MoSi2-type Hf<sub>2</sub>Cu, (110)-oriented surface by DFT-r2SCAN (remark: on (110), O nearest to Hf, H to Cu) -> E<sub>a</sub>(H<sub>2</sub>O* dissociation, r2SCAN) 0.09 eV, H<sub>2</sub>O dissociation TS energy (r2SCAN) -1.012 eV
rock-salt ZrN, (100)-oriented surface by DFT-r2SCAN (remark: on (100), O next to Zr, H to N and Zr) -> E<sub>a</sub>(H<sub>2</sub>O* dissociation, r2SCAN) 0.21 eV, H<sub>2</sub>O dissociation TS energy (r2SCAN) -0.447 eV